Calculated properties

compound  space group  system  functional  remark  result
diamond (carbon)  -  Sn_C-O_C complex, charge +1, spin 1/2, about Cs symmetry, nucleus: O with 2 C at 1.45 Å and 1 Sn at 1.88 Å, part of the defect, 2.09 Å from the atom with the most spin  r2SCAN on HSE06 geometries  in a test radical the isotropic part was over 25% off the all-electron value  isotropic ¹⁷O hyperfine constant A_iso -220 MHz; ¹⁷O anisotropic HFCC A_aniso (A∥ = A_iso + 2A_aniso) -11.4 MHz
Re solute at the Σ5(310)[001] STGB in fcc Cu  -  0.81 nm² per solute atom  r²SCAN  only its sign was checked against measurements  Rice-Wang ΔW_sep per solute, no solute migration to a better surface site after cleavage (< 0 embrittling) 1.32 eV; W_sep(segregated) − W_sep(clean), as-cleaved solute position 0.26 J/m^2
amorphous SrTiO3  -  reaction Ti-O + H2 → Ti-H + H-O of one molecule with one Ti-O bond, at one 1.8 Å bond picked as typical, with the attacked Ti bonded to 4 O, and the leaving O to 1 Ti and 4 Sr at angles of 83°, 86°, 106° and 120° to the bond, at the transition state  r2SCAN+rVV10  a learned potential made the glass; other bonds change too; reducing the cations instead may be far more favourable; the attacked bond doesn't fully break  net atomic charge on the attacked Ti (Bader) 2.17 e; QTAIM charge of the leaving O atom -1.29 e; net Bader charge on the reacting molecule's attacking H -0.50 e; QTAIM charge of the transferred H atom 0.39 e
β-Si3N4(0001) slab capped with 6.0 NH2/nm² and 6.0 NH/nm²  -  etch step (*N)2(*NH)TiF + HF(g) + H2O(g) → (*N)2TiF2···*NH2 + H2O(g) (HF adding across the Ti-N back bond (to *NH), with H2O as the proton's relay; Ti in place of the reacting Si atom), in-plane cell area of 1.50 nm²  HSE06-D3(BJ)//r2SCAN+rVV10 with a CCSD(T) cluster correction  not checked against measurements  energy change on co-adsorbing the two unreacted molecules (negative means bound) -1.39 eV
cubic yttrium oxide  Ia-3, cubic  N_O-F_O complex, charge -1, spin 1/2, about C1 symmetry, nucleus: F with 4 Y at 2.30 to 2.46 Å, part of the defect, 2.32 Å from the atom with the most spin  PBEsol on HSE06 geometries  this charge is never the stable one; in a test radical the isotropic part was over 25% off the all-electron value  Fermi contact hyperfine constant for ¹⁹F 215 MHz; ¹⁹F dipolar hyperfine coupling T (A∥ = A_iso + 2T) 24.0 MHz
N_1 on Al(100)  -  -  RPBE  the same calculation in r2SCAN+rVV10 missed its lab check on barriers  minimum activation energy for surface diffusion by hopping 0.488 eV
bare Si(111), with adatoms and rest atoms (2×2)  -  surface Si atom (bonded to 3 Si, and to Br of the adsorbate; 0.2 Å above the adsorbate-free surface's top heavy atom) beside reacted HBr (split into Br (on Si) and H (on Si)), coverage 0.65 per nm²  PBEsol ΔSCF on r2SCAN+rVV10 geometries  its lab check passed, but had no case like this; the real surface's full reconstruction is left out; other products may be lower  Si 2p3/2 binding energy (referenced to the vacuum level of the adsorbate-free surface, calibrated to one measured line) 105.06 eV; Si 2p3/2 binding energy shift relative to the substrate peak 0.83 eV
monoclinic IGZO  P2/m, monoclinic  Sn_In-N_O complex, cation-ordered cell, In site with 6 O neighbours (mean In–O 2.19 Å), O site with 1 Ga + 3 In neighbours (mean 2.15 Å), total moment 1 μB at q = +3 and 2 μB at q = +2, metastable configuration at q = +2  r2SCAN + one-dimensional multiphonon theory with HSE06 coupling  it has rearranged away from the named sites; one charge is never the lowest (negative U); the pair isn't bound at some charges; one vibration describes it poorly; from an extrapolated curve; such values missed their lab check badly, and real capture can be far faster  σn (direct multiphonon, 300 K, q = +3) 1e-15 cm²
amorphous In-Ga-Zn oxide (In:Ga:Zn = 2:3:1)  -  H atom (neighbours In at 1.75 Å (which has 4 O), Ga at 1.86 Å (3 O); nearest O at 2.34 and 2.36 Å) at an O vacancy with one H 2.9 Å away (charge -1; as H on metal; the missing O was bonded to 1 In and 2 Ga; the metals nearest to the vacant site are Ga at 1.4 Å, Ga at 1.6 Å, In at 2.2 Å, Ga at 2.8 Å and Ga at 3.5 Å)  r²SCAN  such values missed their lab check, which had only other elements; a learned potential made the glass; metals trap two of the electrons, and in HSE06 such forms are almost never as stable as charge +1  ²H quadrupolar coupling constant (C_Q) 0.078 MHz; EFG tensor asymmetry 0.16
clean InAs (110)  -  reaction Bi(CH3)3(g) → Bi(CH3)2* + CH3* (dissociative adsorption; Bi(CH3)2 goes to the As atom and CH3 to the In atom) at two bonded surface atoms (bare In and bare As), surface supercell of 1.57 nm²  r2SCAN+rVV10  -  Bi-As bond length of the newly formed bond in the product 2.73 Å; C-In bond length of the newly formed bond in the product 2.17 Å
α-alumina  R-3c, rhombohedral  point defect Pt_Al, charge -1, spin 1, about C3 symmetry, nucleus: O with 4 Al at 1.81 to 2.01 Å, 4.23 Å from the atom with the most spin, mean of 3 alike  PBEsol on HSE06 geometries  the sign means little, as η is near 1  ¹⁷O nuclear quadrupole coupling e²Qq/h 2.02 MHz
a shorted capacitor of polar (Pca21) HfO2 (001) between Si-ended WSi2(001) electrodes  -  8 cation planes thick, tetragonal WSi2 strained to fit the film, abrupt single-domain model, polarization counted from cubic fluorite, polarized from bottom to top, with one O moved from the film's outermost layer into the electrode at the bottom interface, one per 52 Å², neutral cell, planes counted from the interface that the polarization points away from  r2SCAN+rVV10  not checked against measurements  layer-resolved density of states at EF for cation layer 7 0.0066 per eV per cation; layer-resolved density of states at EF for cation layer 8 0.083 per eV per cation
amorphous In-Zn mixed oxide with a molar In-to-Zn ratio of 2:1  -  In atom (bonded to 6 O; to 5 O without the defect; 2.69 Å from the defect) at an O vacancy holding two H (charge +2; as one H on metal and a hydroxyl; the missing O was bonded to 3 In and 1 Zn; nearest metals In at 2.1 Å, In at 2.1 Å, In at 2.6 Å, Zn at 2.9 Å and In at 3.2 Å)  r²SCAN  not checked against measurements; a learned potential made the glass; without the cell's charged background, about 0.2 eV higher per unit of positive charge; with the core hole its sign may differ  initial-state ΔBE(In 1s) vs. the In mean in the defect-free film 0.50 eV; In 1s binding energy shift in the initial-state approximation, relative to the same atom without the defect 0.49 eV
amorphous indium gallium zinc oxide with an atomic ratio of In:Ga:Zn = 5:1:6  -  Zn atom (bonded to 4 O at 1.95 to 2.01 Å), sample 5, generated by quenching, no defect introduced  LAK on r2SCAN geometries  such values missed their lab check; a learned potential made the glass  QCC C_Q for Zn-67 11.5 MHz
rutile titanium dioxide  P4_2/mnm, tetragonal  Mg_Ti-Mg_Ti complex, charge -1, spin 1/2, about C1 symmetry, nucleus: Mg with 6 O at 1.98 to 2.25 Å, part of the defect, 2.96 Å from the atom with the most spin  DD-PBE0 on HSE06 geometries  this charge is never the stable one; the isotropic part lacks core polarization  A_iso(²⁵Mg) -0.70 MHz; b(²⁵Mg) = (A∥ − a)/2 -0.52 MHz
MoBr4* + Al* → MoBr3* + AlBr* on Mo(110) (14.3 Al/nm² precoverage)  -  A = 1.12 nm²  RPBE//rev-vdW-DF2  it may split as it lands  barrier height from the separately adsorbed reactants 0.31 eV
bare NiAl(110)  -  ordered monolayer of the amine C4H11N (R-NH2 → RNH2*, R = butyl)  optB88-vdW on rev-vdW-DF2 geometries  this kind of calculation missed its lab check  surface density that minimises the energy per molecule, of the two values 3.46 and 4.33 3.46 molecules/nm²
wz-GaN:Mg,Si with 8.33% Mg and 8.33% Si as percentages of all cation sites  -  (0001) layer biaxially strained by +2%, one Ga40Mg4Si4N48 quasirandom cell, no configurational averaging  r²SCAN  the same calculation in HSE06 missed its lab check  calculated energy gap (counting any defect levels) 2.1 eV
the gas-phase ligand exchange Cu(dmap)2 + AlH(CH3)2 → CuH(dmap) + Al(dmap)(CH3)2  -  dmap: 1-dimethylamino-2-propoxide  ωB97X-D3(BJ)  -  length of the first reactant's copper–oxygen bond undergoing reaction 1.88 Å; Mayer bond order of the reacting Cu-O bond in the first reactant 1.17; first reactant's Hirshfeld charge on copper 0.57 e; length of the reacting Al–H bond in the second reactant 1.59 Å; Mayer's bond order for the reacting aluminum-hydrogen bond in the second-listed reactant 0.94; Hirshfeld charge of the aluminum atom in the second reactant 0.55 e
Mo at the Σ3 symmetric tilt GB (coherent twin, plane (112), axis [1-10]) in bcc W  -  taking the place of tungsten atoms, 8.13 solute atoms per square nanometre  PBEsol+SOC + Landauer transport  the same calculation in r2SCAN missed its lab check on pure metals' clean boundaries; the functionals differ widely on the added resistance; may not be converged  change in specific resistance relative to the clean grain boundary -0.030 fΩ m²; area-specific resistance 1.16 fΩ m²; average probability of electron reflection 47.5 %; Landauer conductance per unit cross-sectional area 0.4103 ×10¹⁵ S/m²
amorphous Ga-Zn mixed oxide with a molar Ga-to-Zn ratio of 1:1  -  O atom (bonded to 1 Ga and 2 Zn; 2.99 Å from the defect) at interstitial H (charge -1; as a hydroxyl; nearest metals Ga at 2.3 Å, Zn at 2.4 Å, Zn at 2.6 Å, Zn at 2.7 Å and Zn at 2.9 Å)  LAK on r2SCAN geometries  such values missed their lab check; a learned potential made the glass; metals trap two of the electrons; the sign means little, as η is near 1  C_Q (e²qQ/h) of ¹⁷O -3.93 MHz
dehydroxylated α-quartz SiO2(0001) with siloxane bridges  -  etch step (*O)3SiF + HF(g) + H2O(g) → (*O)2SiF2 + *OH + H2O(g) (HF breaking the Si-O back bond, with H2O as the proton's relay; once the site has reacted with 1 HF), in-plane cell area of 1.44 nm²  r2SCAN+rVV10  not checked against measurements  energy change on co-adsorbing the two unreacted molecules (negative means bound) -0.92 eV; reaction energy ΔEr (free reactants → free products) 0.12 eV; E(separated products) − E(separated reactants) at the best site found -0.41 eV; relative energy of the adsorbed product state (separated reactants = 0) -0.42 eV
adsorbate-free GaAs(110)  -  band of the symmetric Mo-O stretch of O bonded to Ga and Mo (one mode per cell) at the reacting site after the step MoO2Cl2 → MoO2Cl* + Cl*, simulation cell of 1.4 nm²  r2SCAN+rVV10  the product may have lower forms  mean bond distance of the stretching bonds 1.729 Å; interatomic force constant along the bond axis, from the Cartesian Hessian 37.0 eV/Å²
SiO2/Si0.5Ge0.5(001) strained to Si  -  O vacancy (charge 0; 2.7 Å into the amorphous SiO2 from the interface; nearest its centre are Si at 1.2 Å, Si at 1.5 Å and O at 2.1 Å) in a stack  PBEsol on HSE06 geometries  atoms' shifts narrowly missed their lab check; one small model of the interface; the alloy is an ordered stand-in  initial-state shift in the 2p binding energy of one silicon atom caused by the defect centered 1.2 Å away -0.13 eV; initial-state shift in the 2p binding energy of one silicon atom caused by the defect centered 1.5 Å away -0.18 eV; initial-state shift in the 1s binding energy of one oxygen atom caused by the defect centered 2.1 Å away 0.05 eV; initial-state O 1s core-level shift (CLS) in binding energy due to the defect for a single atom at 2.4 Å from its centre (lower in value of 2 inequivalent sites there) 0.04 eV; defect-induced O 1s XPS binding energy shift in the initial-state approximation for the one atom of the higher-valued of 2 types located 2.4 Å from the center of the defect 0.10 eV; initial-state O 1s core-level shift (CLS) in binding energy due to the defect for a single atom at 2.5 Å from its centre (lower in value of 2 inequivalent sites there) -0.05 eV